Computed values

| formula | space group | functional | resistivity rise at 300 K [% per K] | resistivity at 77 K [μΩ cm] | resistivity of 8nm wire along best of three axes at 300 K [μΩ cm] | current weighted mean free path at 300 K [nm] | Drude lifetime at 300 K [fs] | electronic thermal conductivity by Wiedemann Franz at 300 K [W/(m K)] |
|---|---|---|---|---|---|---|---|---|
| TiW3 | Immm | PBEsol+SOC | 0.38 | 1.4 | 18 | 9.4 | 14 | 62 |
| hcp Zn | - | r2SCAN | 0.35 | 1.3 | 14 | 17 | 9.0 | 120 |
| Sc3AlO | Pm-3m, cubic | r2SCAN | 0.40 | 3.1 | 50 | 4.6 | 11 | 23 |
| WMo3 | Fm-3m | r2SCAN | 0.38 | 0.72 | 16 | 13 | 13 | 110 |
| TiNbMo | P3m1, trigonal | r2SCAN | 0.37 | 4.1 | 27 | 3.4 | 6.3 | 25 |
| La2NiPt3Si4 | P-4m2, tetragonal | PBEsol+SOC | 0.36 | 9.8 | 49 | 2.8 | 6.0 | 14 |
| CsCl-type LiAg | Pm-3m | r2SCAN | 0.36 | 1.5 | 17 | 14 | 11 | 96 |
| TaW | P21/m | PBEsol+SOC | 0.36 | 1.1 | 15 | 10 | 12 | 97 |
| Hf3Rh2In3 | P-62m, hexagonal | PBEsol+SOC | 0.35 | 5.9 | 22 | 6.8 | 13 | 24 |
| Nb3Se2 | I4/mmm | r2SCAN | 0.36 | 4.1 | 32 | 7.9 | 11 | 27 |
| Sc2Pt | Pnma, orthorhombic | r2SCAN | 0.36 | 20 | 100 | 2.0 | 9.0 | 6.4 |
| Th2Tl | I4/mcm | r2SCAN | 0.34 | 10 | 47 | 4.4 | 9.5 | 16 |
| Sc2Ga2Te | R-3m, rhombohedral | r2SCAN | 0.37 | 3.2 | 80 | 21 | 36 | 31 |
| LaMg2AuSn | I4mm, tetragonal | PBEsol+SOC | 0.35 | 6.9 | 39 | 7.7 | 14 | 22 |
| A15 W3Si | - | r2SCAN | 0.37 | 2.1 | 28 | 7.3 | 9.5 | 52 |
| Li3Hg | Fm-3m, cubic | PBEsol+SOC | 0.36 | 4.2 | 34 | 4.9 | 5.6 | 33 |